First-principles data

HSE06+D3 run on ilmenite-type calcium tin oxide finished: heat of formation = -2.43 eV atom⁻¹
hybrid DFT (HSE06) run on MgSnAsP (I212121) finished: heat of formation = -0.38 eV atom⁻¹